{"compound": "CrHf4NbN6", "space_group": "P-3m1", "system": "+2.4% uniaxial strain along [0001]", "method": "PET-OMat-S (machine-learned potential)", "volume [Å³ per atom]": 11}